Simulation summary

Crystal & Symmetry & System & Method & Volume [Å³ per atom] \\
\hline
Mo2SiGe3 & Pm & - & r²SCAN & 15.3 \\
Ni$_2$Al$_5$ intermetallic & I4/mmm, #139 & +2.4% uniaxial strain along [110] & MACE-MPA-0 (machine-learned potential) & 14.1 \\
TiMoN2 & P-6m2 & -2.4% uniaxial strain along [1-100] & GGA-PBE & 9.7 \\
Mg2CdZnSe4 & Pm & - & MACE-MPA-0 (machine-learned potential) & 27.1 \\
hafnium niobium nitride Hf$_3$Nb$_5$N$_8$ & Pmm2, #25 & - & PET-OMat-S (machine-learned potential) & 11.2 \\
Cu3In2AlO6 & C2/m & -1% uniaxial strain along [100] & optB88-vdW & 13.0 \\
Co$_3$Ni$_4$Cu intermetallic & P2/m, #10 & - & EAM (force field) & 11.1 \\
yttrium scandium indium nitride YSc$_2$In$_2$N$_5$ & Imm2, #44 & - & GGA-PBE & 12.9 \\